Calculations on CdF8Na2Y (Pmmm, No. 47) with r2SCAN yield a formation energy of -3.07 eV/atom.

With r²SCAN+rVV10, we obtain for F6HfHg3O2 (R-3m, No. 166) a formation energy of -2.28 eV/atom.

With r²SCAN+rVV10, we obtain for MoTa2Te6 (Cm, No. 8) a formation energy of -0.36 eV/atom.

Calculations on AgS3ScSn (Pnma, No. 62) with r2SCAN yield a formation energy of -1.05 eV/atom.

With r²SCAN+rVV10, we obtain for C22H32N4O4 (P-1, No. 2) a formation energy of -0.25 eV/atom.

Calculations on Cu5Au4Zn2 (P2/m) with r2SCAN yield a formation energy of -0.03 eV/atom.

Calculations on Ba2GaSe4 (P2_1/c, No. 14) with r²SCAN+rVV10 yield a formation energy of -1.69 eV/atom.

With r²SCAN+rVV10, we obtain for C5H9AuBr3N (Pnma, No. 62) a formation energy of -0.12 eV/atom.

With r2SCAN, we obtain for C2Nb3P (P6_3/mmc, No. 194) a formation energy of -0.76 eV/atom.

With r²SCAN+U, we obtain for AgCo4Cu3O12 (Im-3, No. 204) a formation energy of -0.76 eV/atom.

Calculations on CoInSc2 (P4/mmm, No. 123) with r2SCAN yield a formation energy of -0.47 eV/atom.

With r2SCAN, we obtain for In2Sc3Zr3 (Pmmm, No. 47) a formation energy of -0.30 eV/atom.